Calculated properties

Formula; Space group; Case; Method; Remark; Surface formation energy [J m-2]
InY2La(100) surface; I-4m2; 4.8 Å thick; DFT (PBEsol); -; 0.91
CrFeCoGa; F-43m; (110) surface, 4.0 Å film; r2SCAN meta-GGA; doubtful: it includes the strain energy of another functional's geometry; 2.24
Cu4Au2Pt3(001) surface; C2/m; 15.6 Å thick; HSE06 hybrid DFT; doubtful: it includes the strain energy of another functional's geometry; 1.95
In2Ni(010) surface; Fddd; 7.0 Å thick; MACE-MPA-0 (machine-learned potential); -; 0.71